Simulation summary

When the product complex of the gas-phase ligand exchange Hf(N(CH3)2)4 + AlI3 → Hf(N(CH3)2)3I + Al(N(CH3)2)I2 (multiplicity: singlet) is calculated with PW6B95-D3(BJ)//ωB97X-D3(BJ) (remark: not checked against measurements), the enthalpy at 298 K relative to the separated reactants is -274.4 kJ/mol.

We ran RPBE on r²SCAN geometries on Be diffusing by the vacancy mechanism in HfN (Fm-3m, cubic) (on the Hf sublattice, in a pair with one Hf vacancy) (remark: not checked against measurements) and found that its solute-vacancy binding energy (positive if they attract) is 0.36 eV.

When one O atom on free-standing monolayer h-BN with a four-atom hole (one N and its three neighbours) whose 6 rim atoms are replaced by O is calculated with rev-vdW-DF2 on r²SCAN+rVV10 geometries (remark: r2SCAN+rVV10 missed the one such barrier measured; the top is that of leaving the landing site, not of the opening itself; assumes that the spin changes freely; changing places with one of the sheet's atoms may be far easier; partly strain, at r2SCAN+rVV10's lattice constant), the barrier to pass through the sheet from where it lands is 2.19 eV.

We ran rev-vdW-DF2 on HCl on Mo(321) with 7.2 preadsorbed Cl atoms per nm² (A = 1.11 nm²) (remark: this method missed its lab check on clean surfaces) and found that its adsorption energy (negative if bound) is -0.22 eV.

We ran r²SCAN molecular dynamics on one impact of a neutral 25 eV Ar atom on F/Si(100) at a coverage of 16.9 atoms/nm² (starting from the clean p(2×2) buckled-dimer surface) (impinging along the normal, aimed 0.1 Å from the highest Si, with the line 1.43 Å from an F atom 0.7 Å over the top and 1.53 Å from an F atom 0.7 Å over the top, surface at 0 K) (remark: the total energy wasn't well conserved; one trajectory, not a mean) and found that its greatest recoil energy of any of the slab's Si atoms is 5.46 eV and its greatest recoil energy of any of the slab's F atoms is 3.60 eV.

When H3PO4 attack on cyclic Si(OH)2O(SiH2O) (a molecular model of strained SiO2) in aqueous solution with cleavage of the Si–O bond at Si(OH)2-O (3 additional explicit water molecules, 1 M etchant, associative mechanism) is calculated with ωB97M-V/SMD//B3LYP-D4 (remark: this method missed its lab check), the Gibbs energy of the intermediate relative to the separated reactants (adduct, 25 °C) is -1.4 kJ/mol.

We ran r²SCAN+rVV10 on rock salt Al0.75Sc0.25N with Ca on 8.33% of the cation sites and Hf on 8.33% of the cation sites (stress-free, one quasi-random Al28Sc12Hf4Ca4N48 cell) (remark: this method missed its lab check) and found that its energy relative to the wurtzite phase is 98.3 meV per formula unit.

We ran RPBE ΔSCF on r²SCAN+rVV10 geometries on a surface Ni atom (bonded to 5 Si, and to 2 C of the adsorbate; 0.1 Å above the adsorbate-free surface's top heavy atom) beside reacted Pt(MeCp)Me3 (split into C2H6Pt (on Ni and Si), C6H7 (on Ni and Si) and CH3 (on Si)) on clean NiSi(010) surface (indexed in Pnma with b as the shortest axis) (at a coverage of 0.89/nm²) (remark: its lab check passed, but had no case like this; the thin slab distorts; the surface is metastable, as it has a lower form; other products may be lower) and found that its core-level Ni 2p3/2 binding-energy shift (relative to the substrate's own line) is -0.87 eV.

When a Mo vacancy near the interface of amorphous SiO2 on monolayer MoS2 (3.1 Å into the monolayer MoS2 from interface 1, at a site bonded to 6 S, Fermi level at the VBM of monolayer MoS2, against bcc Mo) is calculated with HISS (remark: one site in one model; a broken-symmetry spin state; a hybrid's energy for a metal is a doubtful reference; not checked against measurements), the formation energy (charge 0) is 7.92 eV.

When an N-vacancy–H complex near the interface of h-BN on a single MoS2 layer (1.8 Å into the h-BN from interface 1) is calculated with HISS (remark: one site in one model; includes a wider rearrangement of the stack; its depth differs with its charge; not checked against measurements), the binding energy (positive if bound) relative to a free H atom (charge +1 before and after) is 1.65 eV and the binding energy (positive if bound) relative to a free H atom (Fermi level at the CBM of monolayer MoS2) is 3.08 eV.

When the Fe interstitial (Fe_{i}) in zincblende GaAs (charge +1, spin 3/2, about C3v symmetry, nucleus: Ga with 4 As at 2.45 to 2.47 Å, 4.75 Å from the atom with the most spin, mean of 3 alike) is calculated with DD-PBE0 on HSE06 geometries (remark: the isotropic part lacks core polarization), the isotropic ⁶⁹Ga hyperfine coupling a is 10.6 MHz and the axial ⁶⁹Ga hyperfine coupling b (A∥ = a + 2b) is 0.86 MHz.

When the etch step *Ga + *NH2 + HF(g) + HF(g) → *Ga-F + HF(g) + NH3(g) (HF turning NH2 into NH3, with a second HF as the proton's relay) on (NH2 + H)/GaN(10-10) (1 NH2 per top Ga site, 1 H per top N site) (in-plane cell area of 0.99 nm²) is calculated with HSE06-D3(BJ)//r²SCAN+rVV10 (remark: not checked against measurements), the reaction energy (from the separated reactants to the separated products) is -0.84 eV, the reaction energy (from the separated reactants to the adsorbed products, before desorption) is -1.75 eV and the desorption energy of both gaseous products is 0.91 eV.

We ran DD-PBE0 on HSE06 geometries on Y on Zr's site next to a vacancy of O in HfZrO4 (Pc) (polar orthorhombic phase, Hf and Zr in alternate (001) planes, charge +2, spin 1/2, on the O site with 1 Hf and 2 Zr at a mean 2.11 Å, about C1 symmetry, nucleus: Zr with 7 O at 2.02 to 2.27 Å, 3.07 Å from the atom with the most spin) (remark: the isotropic part lacks core polarization) and found that its axial ⁹¹Zr hyperfine coupling b (A∥ = a + 2b) is -0.30 MHz.

When an O atom (bonded to 3 Hf at 1.96 to 2.24 Å; 1.9 Å from the defect's centre; 3.8 Å into the amorphous HfO2 from the interface) at an O vacancy (charge +2; 4.2 Å into the amorphous HfO2 from the interface) in a stack of a-HfO2 on monolayer WSe2 is calculated with r²SCAN ΔSCF on HSE06+D3(BJ) geometries (remark: atoms' shifts narrowly missed their lab check; one small model of the interface; atoms move off their sites), the core-level O 1s binding-energy shift (relative to the same atom without the defect) is 0.86 eV.

When an O atom (bonded to 2 In, 1 Ga and 1 Zn; 2.92 Å from the defect) at an O vacancy holding one H (charge +1; as H on metal; the missing O was bonded to 2 In and 2 Zn; nearest metals In at 1.9 Å, Zn at 2.0 Å, Zn at 2.2 Å, In at 3.0 Å and Ga at 3.0 Å) in amorphous InGaZnO_x (In/Ga/Zn molar ratio 1/1/4) is calculated with LAK on r²SCAN geometries (remark: such values missed their lab check; a learned potential made the glass), the quadrupole coupling C_Q of ¹⁷O is -1.74 MHz.

When an ordered monolayer of the amine C8H19N (R-NH2 → RNH2*, R = octyl) on bare Ta(110) substrate is calculated with BEEF-vdW on rev-vdW-DF2 geometries (remark: not checked against measurements; a small difference, which magnifies errors), the reaction energy per added molecule (on going from 3.72 to 4.35 per nm², negative if favourable) is -1.7 eV and the reaction energy per added molecule (on going from 4.35 to 5.21 per nm², negative if favourable) is -0.2 eV.

We ran ωB97M-V/SMD//B3LYP-D4 with 12 explicit outer waters and a learned potential's vibrations on the aqueous conversion of [Ag(C2O4)2(H2O)]³⁻ (tetrahedral, singlet, ligand bound by 3 carboxyl O) to [Ag(C2O4)2]³⁻ (tetrahedral, singlet, ligand bound by 4 carboxyl O) (balanced by liquid water; ligand, in any protonation state: oxalate) (remark: not checked against measurements; unsure by about 10 kJ/mol) and found that its standard Gibbs energy change at 25 °C is 7.0 kJ/mol.

When sphalerite-structure GaN:Fe (4.17 at.% of cations) (fully relaxed, single Ga46Fe2N48 SQS) is calculated with r²SCAN+rVV10, the mean Bader charge of Ga is 1.65 e, the mean Bader charge of Fe is 1.52 e and the mean Bader charge of N is -1.65 e.

When a Si atom (bonded to 1 O at 1.68 Å and 3 Si at 2.39 to 2.49 Å; 1.3 Å from the defect's centre; 0.3 Å into the Si from the Si/SiO2 interface at the channel's upper face) at an O vacancy (charge 0; 0.1 Å into the amorphous SiO2 from the Si/SiO2 interface at the channel's upper face) in a stack of Si(001)/SiO2/ZrO2 stack is calculated with r²SCAN ΔSCF on HSE06 geometries (remark: atoms' shifts narrowly missed their lab check; one small model of the interface; the frozen core made Si's shifts 12% too large in test molecules), the core-level Si 2p binding-energy shift (relative to the same atom without the defect) is -0.69 eV.

We ran r²SCAN+rVV10 on GaN in the flat-layer P6_3/mmc-type hexagonal structure (planarity imposed), with Zn on 25% and Mo on 8.33% of cation sites (fully relaxed, single Ga32Zn12Mo4N48 SQS) and found that its mean Bader charge of Ga is 1.69 e, its mean Bader charge of Mo is 2.21 e, its mean Bader charge of Zn is 1.15 e and its mean Bader charge of N is -1.60 e.

When Ni(cyclo[CCHCHCHCH]) adsorbed on Si-terminated NiSi2(111) precovered with 15.6 Ni per nm² (1.15 nm² cell) is calculated with rev-vdW-DF2 (remark: this method missed its lab check on clean surfaces; an adsorbed state may be short-lived; it binds differently on the clean surface), the change in adsorption energy from the clean surface (positive if weaker) is 0.42 eV.

When ZrO2 (P42/nmc, tetragonal) (tetragonal structure, uniaxial tension along [110], other stresses relaxed) is calculated with r2SCAN meta-GGA (remark: past the first instability in r2SCAN), the true tensile stress (at 5% tensile strain) is 20.2 GPa, the true tensile stress (at 7.5% tensile strain) is 29.1 GPa, the true tensile stress (at 10% tensile strain) is 37.2 GPa, the true tensile stress (at 12.5% tensile strain) is 44.9 GPa, the true tensile stress (at 15% tensile strain) is 51.9 GPa and the true tensile stress (at 17.5% tensile strain) is 58.3 GPa.

When a Zn atom (bonded to 4 O; 2.50 Å from the defect) at interstitial H (charge +1; as a hydroxyl; nearest metals Zn at 2.2 Å, Zn at 2.5 Å, In at 2.7 Å, In at 2.8 Å and Zn at 2.8 Å) in amorphous In-Zn-O with In:Zn = 1:3 is calculated with r2SCAN meta-GGA (remark: such values missed their lab check; a learned potential made the glass), the quadrupole coupling C_Q of ⁶⁷Zn is 19.4 MHz and the field-gradient asymmetry η is 0.37.

We ran DFT (PBEsol) on Bi-doped Al(111) with 0.25 ML Bi substituted in the surface layer (remark: the added element's arrangement is assumed) and found that its work function is 4.1 eV.

We ran r2SCAN meta-GGA on a suspended (110)-oriented film, 1.12 nm in thickness, of W (Im-3m, cubic) (slab of 5 atomic layers, ordered N adlayer (7 atoms/nm²) on the top surface, 300 K, transport along [1-1-1]) (remark: not checked against measurements) and found that its ballistic conductance per width is 11.7 G₀/nm, its ballistic conductance per cross-sectional area is 0.811 ×10¹⁵ S/m², its ratio to the bulk's ballistic conductance per area is 0.973, its ratio to the bulk's conductivity (at the same constant relaxation time) is 0.656 and its ratio to the clean film's ballistic conductance (along the same crystal direction) is 0.715.

When a Cd substitutional on Mo (Cd_{Mo}) in MoSi2 (I4/mmm, tetragonal) is calculated with r2SCAN meta-GGA (remark: not checked against measurements; may not be converged with the cell's size), the solution energy (against bulk Cd and bulk Mo) is 5.25 eV.

We ran HSE06 hybrid DFT on V_O with NH added near the interface of o-Hf0.5Zr0.5O2(100) on a-Al2O3 (0.7 Å from interface 1 on the amorphous Al2O3 side) (remark: one site in one model; this method missed its lab check) and found that its transition level above valence band of orthorhombic Hf0.5Zr0.5O2 (+2/+1) is 1.86 eV and its transition level above valence band of orthorhombic Hf0.5Zr0.5O2 (+1/0) is 1.97 eV.

When O interstitial defect in the vicinity of the orthorhombic Hf0.5Zr0.5O2(100)/a-SiO2 interface (1.2 Å from interface 1 on the a-SiO2 side, q = +2: 1 O + 1 Si neighbours, q = -2: 1 Hf + 1 Si neighbours) is calculated with r2SCAN meta-GGA (remark: one site in one model; includes a wider rearrangement of the stack; the defect moves or rebonds away from this site; its depth differs with its charge; the same calculation in HSE06 missed its lab check), the effective correlation energy U (charge +1) is 1.08 eV and the effective correlation energy U (charge 0) is 0.78 eV.

We ran LAK ΔSCF on r²SCAN geometries on an O atom (bonded to 3 Zr at 2.10 to 2.26 Å and 1 Y at 2.25 Å; bonded to the added Y; 4.5 Å into the monoclinic ZrO2(010) from the electrode's outer plane) at Y on Zr's site (2.9 Å into the monoclinic ZrO2(010) from the electrode's outer plane) in a stack of monoclinic ZrO2(010) between TiN(001) electrodes with 5.5 more O per nm² (remark: atoms' shifts narrowly missed their lab check; one small model of the interface) and found that its core-level O 1s binding-energy shift (relative to the same atom without the defect) is -0.12 eV.

We ran harmonic transition-state theory on rev-vdW-DF2 on the reaction Si3H8* → SiH3SiH2SiH2* + H* on Si-terminated tetragonal WSi2(112) precovered with 14.5 Si per nm² (1.24 nm² cell) (remark: this method missed its lab check on clean surfaces' barriers; the barrier may be far too high, as the path may not begin at the reactant's lowest pose; the search may have missed a lower arrangement of the layer) and found that its log10 of the reaction probability per collision from the gas (300 °C) is -3.3.

When one impact of a neutral 50 eV Ar atom on free sheet of graphene (incident along the normal, aimed at a point 0.1 Å from the middle of the widest gap between the top atoms, on a line that passes 1.32 Å from C at the top and 1.36 Å from C at the top, slab at 0 K, depths below the host's highest atom, negative above it) is calculated with r²SCAN molecular dynamics (remark: one trajectory, not a mean), the gain in potential energy (at 41.2 fs) is 29.41 eV, the gain in potential energy (at 81.8 fs) is 30.54 eV, the gain in potential energy (at 115.4 fs) is 27.31 eV, the gain in potential energy (at 137.8 fs) is 19.49 eV, the gain in potential energy (at 158.7 fs) is 20.19 eV and the gain in potential energy (at 178.9 fs) is 25.66 eV.

When phosphorus trapped by the tantalum vacancy in TaN (P-6m2, hexagonal) (P coordinated by 2 N, vacancy formation energy included, P referenced to P2 gas and removed Ta to elemental Ta) is calculated with r²SCAN+rVV10 on rescaled r²SCAN geometries (remark: not checked against measurements), the solution energy (without zero-point energy) is 4.25 eV and the solution energy (with zero-point energy from r2SCAN) is 4.27 eV.